DFT results

compound & symmetry & case & theory & remark & effective activation energy for Cu-vacancy-mediated diffusion in the basal plane at 300 °C (formation + migration) [eV] & Q$_{eff}$ ⊥ c (300 °C, Al antisite-vacancy pair, formation + migration) [eV] & Q$_{eff}$ ⊥ c (300 °C, Cu antisite-vacancy pair, formation + migration) [eV] & Q$_{eff}$ for basal-plane diffusion via divacancies at 300 °C, E$_f$ + E$_m$ [eV] \\
\hline
Al$_3$Cu$_2$ & P$\bar{3}$m1 & 0.2 at.% Cu-rich & r²SCAN + dilute-defect thermodynamics & this method missed its lab check on diffusion in compounds; a lower path may exist & 2.18 & 2.88 & 1.40 & 1.53 \\